r2SCAN+rVV10 run on slab model of the monoclinic Hf0.5Zr0.5O2 (001) surface (P21/c, free-standing, 6 cation layers), Hf and Zr in alternate planes, 2×1 cell, bare, doped with 1 Ca for Hf and 1 O vacancy per 53 Å² cell, dopants in the second cation layer at the face with the lower vacuum level before doping (remark: this method missed its lab check) finished: segregation energy from the film's middle (negative if favorable) = -0.395 eV per Ca
r²SCAN run on amorphous In-Ga-Zn-O (In:Ga:Zn = 2:3:1), In atom (bonded to 5 O; to 6 O without the defect; 2.36 Å from the defect) at an O vacancy (charge +2; the missing O was bonded to 4 In; nearest metals In at 2.0 Å, In at 2.3 Å, In at 2.3 Å, In at 2.4 Å and Ga at 3.8 Å) (remark: not checked against measurements; a learned potential made the glass; includes a lasting rearrangement of the glass; without the cell's charged background, about 0.2 eV higher per unit of positive charge; with the core hole its sign may differ) finished: initial-state In 1s binding-energy shift (relative to its element's mean in the defect-free film) = 0.13 eV, initial-state In 1s binding-energy shift (relative to the same atom without the defect) = -0.02 eV
r²SCAN run on baddeleyite-type HfO2, lutetium-on-hafnium substitution complexed with a titanium-on-hafnium substitution, in its lowest form at each charge (remark: not checked against measurements) finished: lowest principal value of the elastic dipole (positive if it expands the crystal) (charge -1, Fermi level at the valence band top) = -3.5 eV, middle principal value of the elastic dipole (positive if it expands the crystal) (charge -1, Fermi level at the valence band top) = 0.8 eV, highest principal value of the elastic dipole (positive if it expands the crystal) (charge -1, Fermi level at the valence band top) = 4.4 eV
HSE06-D3(BJ)//r2SCAN+rVV10 run on otherwise Cl-terminated Si(001)-(2×1), reaction C2H2(g) → C2H2* (addition to dangling bonds; one C atom bonds to each site) at the two atoms of one dimer (bare Si and bare Si), 2.36 nm² cell (remark: its k-points omit Γ, so the gap may be too wide) finished: calculated gap of the thin slab with its surface states (before the step) = 1.56 eV, highest occupied level of the slab (before the step, relative to vacuum) = -6.32 eV, lowest unoccupied level of the slab (before the step, relative to vacuum) = -4.76 eV, calculated gap of the thin slab with its surface states (at the transition state) = 1.83 eV, calculated gap of the thin slab with its surface states (with the products adsorbed) = 2.30 eV
ωB97M-V/SMD//B3LYP-D4 run on the aqueous cleavage of the Si-O bond of Si(OH)3-OC(O)CH3 (a cluster model of deposited SiO2) by OH⁻, 3 further explicit waters, etchant at 1 mol/L, associative path (remark: this method missed its lab check) finished: electronic energy of the reactant complex relative to the separated reactants = -101.3 kJ/mol, electronic energy of the first transition state relative to the separated reactants (Si-O forms and 2 H transfers) = -49.7 kJ/mol, electronic energy of the intermediate relative to the separated reactants (adduct) = -112.8 kJ/mol, electronic energy of the second transition state relative to the separated reactants (Si-O breaks) = -108.4 kJ/mol, electronic energy of the product complex relative to the separated reactants = -145.0 kJ/mol
r²SCAN run on S-for-Co substitution at the Σ5 (310)[001] STGB of fluorite CoSi2, substituting on the most open Co site, one solute atom per 0.89 nm² (remark: not checked against measurements; a lower, rearranged form isn't counted; the solute relaxes over 1 Å off that site) finished: segregation energy from a substitutional site in bulk CoSi2 (negative if bound) = 0.03 eV
optB88-vdW//rev-vdW-DF2 run on the reaction cyclo[CH2CH2CH2CH2CH2CH2CH2CH]* → cyclo[CH2CH2CH2CH2CH2CH2CHCH]* + H* on Pt(111) (remark: not checked against measurements) finished: reaction energy (each species adsorbed separately) = -0.31 eV
HSE run on alpha-Al2O3, carbon-on-oxygen substitution complexed with a zinc-on-aluminum substitution, charge +2, spin 1/2, about C1 symmetry, nucleus: O with 1 C at 1.41 Å and 2 Al at 1.88 to 1.98 Å, 1.41 Å from the atom with the most spin finished: principal ¹⁷O hyperfine value (smallest in size) = 4.54 MHz, principal ¹⁷O hyperfine value (middle in size) = 5.94 MHz, principal ¹⁷O hyperfine value (largest in size) = -41.3 MHz, core-polarization part of the isotropic ¹⁷O hyperfine coupling = 10.9 MHz